First-principles data

formula & case & functional & remark & result \\
\hline
reaction Mo((CH3)3CN)2(N(CH3)2)2* → Mo((CH3)3CN)2(CH3NCH2)(N(CH3)2)* + H* on Mo(321) precovered with 3.0 N(CH3)2 per nm² & 1.67 nm² cell & harmonic transition-state theory on r2SCAN+rVV10//rev-vdW-DF2 & the same calculation in rev-vdW-DF2 missed its lab check on clean surfaces' barriers; any barrier to entering the layer is left out; may be too fast, as any rise to the separated fragments isn't counted; further bonds break past the saddle & log10(s$_{r}$) at 300 °C, with s$_{r}$ the reactive sticking coefficient without blocking by the layer -8.6 \\
reaction Rh(C2H4)2(acac)* → Rh(CH3C(O)CHC(CH2)O)(C2H4)2* + H* on Rh(111) precovered with 7.6 CO per nm² & 1.57 nm² cell, acac: acetylacetonate & harmonic transition-state theory on RPBE//rev-vdW-DF2 & any barrier to entering the layer is left out; may be too fast, as any rise to the separated fragments isn't counted & log10(s$_{r}$) at 300 °C, with s$_{r}$ the reactive sticking coefficient without blocking by the layer -35.9 \\
the reaction Ru(tmm)(CO)3* → Ru(CO)3* + tmm* on Ru(10-15) precovered with 11.8 H per nm² & 1.69 nm² cell, tmm: trimethylenemethane & harmonic transition-state theory on r2SCAN+rVV10//rev-vdW-DF2 & the same calculation in rev-vdW-DF2 missed its lab check on clean surfaces' barriers; may be too fast, as any rise to the separated fragments isn't counted & log10(s$_{r}$) at 300 °C, with s$_{r}$ the reactive sticking coefficient without blocking by the layer 0.0 \\
the reaction Sc(Me-amd)Cp2* → Sc(cyclo[CCHCHCHCH])(Me-amd)(Cp)* + H* on Al/Sc-terminated Al3Sc(111) precovered with 2.0 (Cp) per nm² & 2.03 nm² cell, Me-amd: N,N'-dimethylacetamidinate & harmonic transition-state theory on RPBE//rev-vdW-DF2 & any barrier to entering the layer is left out; may be too fast, as any rise to the separated fragments isn't counted & log10(s$_{r}$) at 300 °C, with s$_{r}$ the reactive sticking coefficient without blocking by the layer -25.0 \\
dissociation of adsorbed IrCl(CO)$_{3}$ into adsorbed Ir(CO)$_{3}$ and Cl on B-precovered Ir(111) (21.3 B atoms per nm²) & 1.03 nm² cell & harmonic transition-state theory on r2SCAN+rVV10//rev-vdW-DF2 & the same calculation in rev-vdW-DF2 missed its lab check on clean surfaces' barriers; the surface itself rearranges; the layer rearranges into a higher form than its reference, and a lower one may exist; the search may have missed a lower arrangement of the layer; no saddle, as the path falls straight to the products; may be too fast, as any rise to the separated fragments isn't counted & log10 of the reactive sticking coefficient at 300 °C 0.0 \\
bond scission in NiCl$_{2}$* yielding NiCl* + Cl* on Si-terminated NiSi$_{2}$(111) after adsorption of an additional 15.6 Si atoms nm⁻² & 1.15 nm² cell & harmonic transition-state theory on rev-vdW-DF2 & this method missed its lab check on clean surfaces' barriers & log10 of the reactive sticking coefficient at 300 °C 0.0 \\
the reaction Ni(iPr-amd)2* → Ni(CH3CH(CH3)NC(CH3)NC(CH3)CH3)(iPr-amd)* + H* on Al/Ni-terminated NiAl(110) precovered with 1.8 CH3CH(CH2)CH3 per nm² & 1.64 nm² cell, iPr-amd: N,N'-diisopropylacetamidinate & harmonic transition-state theory on RPBE//rev-vdW-DF2 & any barrier to entering the layer is left out; may be too fast, as any rise to the separated fragments isn't counted & log10(s$_{r}$) at 300 °C, with s$_{r}$ the reactive sticking coefficient without blocking by the layer -39.0 \\
the reaction Ru(acac)2(CO)2* → Ru(acac)(CO)2* + acac* on Al-terminated RuAl(100) precovered with 1.9 acac per nm² & 1.61 nm² cell, acac: acetylacetonate & harmonic transition-state theory on RPBE//rev-vdW-DF2 & the barrier may be far too high, as the path may not begin at the reactant's lowest pose; any barrier to entering the layer is left out; may be too fast, as any rise to the separated fragments isn't counted & log10(s$_{r}$) at 300 °C, with s$_{r}$ the reactive sticking coefficient without blocking by the layer -15.2 \\